DFT results

Q: What does DFT-HSE06 give for a (0 1 0)-oriented InGaP2 surface (Pmc21, no. 26) (13.9 Å film)?
A: The ionization potential is 5.46 eV.

Q: What does DFT-HSE06 give for a (1 1 0)-oriented Ga2Al3N5 surface (I4/mmm, no. 139) (8.2 Å film)?
A: The ionization potential is 5.11 eV.

Q: What does DFT-r2SCAN give for the (010) surface of Pb3CdSeTe3 (Cm) (6.6 Å film)?
A: The ionization potential is 4.86 eV.

Task: estimate the WC result for a (1 1 0)-oriented lithium gallate surface (I-42d, no. 122) (9.5 Å film).
Answer: ionization potential 6.26 eV

Task: estimate the DFT-PBEsol result for the (010) surface of BaCF (C2/m) (8.7 Å film) (remark: doubtful: the cell isn't fully relaxed).
Answer: ionization potential 4.10 eV

Q: What does WC give for the (110) surface of alpha-Rb2Te (Pnma) (9.4 Å film)?
A: The ionization potential is 2.70 eV.
Measurements on Rb2Te (phase not stated) find an ionisation energy of 3.7 eV (photoemission threshold).

Task: estimate the HISS result for a (1 0 0)-oriented HfZrAs2S2 surface (Imm2, no. 44) (3.6 Å film).
Answer: ionization potential 3.95 eV

Task: estimate the HISS result for a (100)-oriented film of CaMgSb2 (about 9 Å thick ({100} on the underlying tetragonal axes), with Zn for the outermost Mg).
Answer: ionization potential 4.58 eV